With vdW-DF2, we obtain for substitutional platinum on the gallium site in cubic MnGa4 [#229] (1 in 32) a mean density of states in a window of roughly ±0.4 eV centred on EF of 0.367 states/eV per atom, a net spin magnetisation per cell of 0.000 μB and a maximum atom-resolved spin moment of 0.692 μB.
Calculations on a neutral Pd vacancy (next to 7 Au, 1 In and 4 Pd) in Pd6Au5In [Immm] (36-atom cell) with GGA-PBEsol yield a mean density of states in a window of roughly ±0.4 eV centred on EF of 0.551 states/eV per atom.
With r²SCAN+SOC, we obtain for substitutional arsenic on the germanium site in tetragonal YCoRuGe2 [#119] (25% As) a mean density of states in a window of roughly ±0.4 eV centred on EF of 0.419 states/eV per atom.
Calculations on L12 NbRu3 with rev-vdW-DF2 yield a mean density of states in a window of roughly ±0.4 eV centred on EF of 1.123 states/eV per atom.
Calculations on a neutral aluminum antisite on the silicon site in cubic Co2Al3Si [#227] (24-atom cell) with HSE12s yield a mean density of states in a window of roughly ±0.4 eV centred on EF of 0.177 states/eV per atom.
With GGA-PBEsol, we obtain for a neutral vacancy on the yttrium sublattice (next to 3 As, 2 P and 1 S) in rhombohedral Y8As4P3S [#166] (32-atom cell) a mean density of states in a window of roughly ±0.4 eV centred on EF of 0.243 states/eV per atom.
Calculations on substitutional zinc on the indium site (site 1 of 4) in orthorhombic RhIn5 [#51] (1 in 20) with GGA-PBEsol yield a mean density of states in a window of roughly ±0.4 eV centred on EF of 0.366 states/eV per atom.
With HSE, we obtain for LaRhNiAl2 [Cmme] a mean density of states in a window of roughly ±0.4 eV centred on EF of 0.468 states/eV per atom.
With rev-vdW-DF2, we obtain for triclinic BaAg10Zn2 [#2] a mean density of states in a window of roughly ±0.4 eV centred on EF of 0.333 states/eV per atom.
With TM, we obtain for LaHfGe3 [P63/mmc] a mean density of states in a window of roughly ±0.4 eV centred on EF of 0.258 states/eV per atom.
Calculations on MoSi2-type Ti2Pd [#139] with SOGGA yield a mean density of states in a window of roughly ±0.4 eV centred on EF of 0.782 states/eV per atom.
Calculations on substitutional niobium on the iron site in tetragonal FePt3 [#123] (1 in 8) with r²SCAN yield a mean density of states in a window of roughly ±0.4 eV centred on EF of 0.690 states/eV per atom, a spin polarisation near the Fermi level of -3.24 %, a net spin magnetisation per cell of 5.273 μB and a maximum atom-resolved spin moment of 3.638 μB.
Calculations on a neutral vacancy on the gallium sublattice (site 3 of 3) in tetragonal Mg2PdGa8 [#123] (33-atom cell) with GGA-PBEsol yield a mean density of states in a window of roughly ±0.4 eV centred on EF of 0.363 states/eV per atom.
With GGA-PBEsol, we obtain for a neutral copper antisite on the aluminum site (next to 7 Al, 3 Cu and 2 Mo) in monoclinic TaMoCuAl8 [#8] (33-atom cell) (remark: doubtful: the average over energy may be far from the value at the Fermi level itself, and can even change the other way) a mean density of states in a window of roughly ±0.4 eV centred on EF of 0.275 states/eV per atom.
Calculations on substitutional molybdenum on the aluminum site in V2AlC MAX phase [#194] (1 in 8) with HISS yield a mean density of states in a window of roughly ±0.4 eV centred on EF of 0.421 states/eV per atom.
Calculations on triclinic MgAu8Al2 [#2] with r²SCAN-L yield a mean density of states in a window of roughly ±0.4 eV centred on EF of 0.241 states/eV per atom.